Q: What does HSE06 hybrid DFT give for the Hf–vacancy complex (HfIn–VGa) in IGZO (space group P2/m) (chemically ordered alloy) (remark: the host may rearrange around Hf_In–v_Ga(+1); Hf_In–v_Ga can rearrange into a lower defect; the host may rearrange around v_Ga(0); v_Ga can rearrange into a lower defect)?
A: The pair binding energy ((Hf_In-Vac_Ga)[+1] from Hf_In[+1] + Vac_Ga[0], isolated defects minus complex) is 0.17 eV.

Q: What does r2SCAN with HSE06 band edges give for a Dy-on-Cu substitution in MgCuAs (space group P4/nmm) (remark: further charges may be stable; 4f levels left out)?
A: The (+1/+2) double donor level above the valence band is 0.18 eV, the (+1/+2) double donor level below the conduction band is 0.05 eV, the (0/+1) donor level above the valence band is 0.22 eV and the (0/+1) donor level below the conduction band is 0.01 eV.

Task: estimate the r2SCAN meta-GGA result for a random alloy of Gd2Sn1.5Ru0.5O7 (space group Fd-3m).
Answer: average sphere-integrated spin moment magnitude per Gd atom 6.85 Bohr magnetons and average sphere-integrated spin moment magnitude per Ru atom 1.23 Bohr magnetons

Q: What does HSE06 hybrid DFT give for the N–Na complex (NO–NaZn) in wurtzite zinc oxide (space group P63mc) (remark: N_O–Na_Zn(+4) may not be converged)?
A: The metastable (+3/+4) transition level above the valence band is 0.72 eV and the metastable (+3/+4) transition level below the conduction band is 1.81 eV.